Computed values

compound & case & functional & remark & result \\
\hline
complexation reaction [Ga(C$_2$O$_4$)(H$_2$O)$_4$]⁺ + C$_2$O$_4$²⁻ → [Ga(C$_2$O$_4$)$_2$(H$_2$O)$_2$]⁻ + 2 H$_2$O in water & ligand, in any protonation state: oxalate & PBE0-D3(BJ)/SMD//B3LYP-D4 with 12 explicit outer waters & the same calculation in ωB97M-V/SMD missed its lab check; the method's mean absolute error on like measurements is 2.2 log units & common logarithm of the equilibrium binding constant at 25 °C 6.1 \\
reactant complex of the gas-phase reaction Al(CH3CH(CH3)O)(CH3)2 + SiH3OH → Al(OSiH3)(CH3)2 + CH3CH(CH3)OH & singlet; second reactant: a molecular model of a lone silanol, in its smallest model; surface modeled: silica & ωB97X-D3(BJ) & - & length of the Al–O bond that is cleaved in the reaction 1.76 Å; Mayer bond order of the reaction's scissile Al–O bond 0.93; length of the H–O bond that is cleaved in the reaction 0.98 Å; Mayer bond order of the reaction's scissile H–O bond 0.86; r(Al–O) for the bond made in the reaction 1.99 Å; Mayer bond order for the aluminum–oxygen bond established in the course of the reaction 0.46 \\
bare α-Al2O3(0001) & C atom (in C4H12NSi; bonded to 3 H and Si; C-Si 1.84 Å) of the adsorbed product of the step SiMe2(NMe2)2 → SiMe2(NMe2)* + NMe2*, coverage 0.73 per nm² & HSE06 ΔSCF on r2SCAN+rVV10 geometries & its lab check passed, but had no case like this; the product may have lower forms & C 1s core-level binding energy (CLBE, from the surface's pre-adsorption vacuum level, aligned to one measured peak) 288.59 eV \\
interstitial oxygen at the (101) twin boundary in C54 TiSi$_2$ & one solute atom per 0.80 nm², with a the shortest axis and c the longest & DFT (PBEsol) & not checked against measurements & Rice-Wang change in work of separation per solute atom, solute at its most stable site on either fracture surface (negative if embrittling) -2.79 eV \\